{"compound": "Sr3Ga2O6", "space_group": "R-3m", "method": "DFT (r2SCAN)", "average volume per atom [Å^3/atom]": 16.2}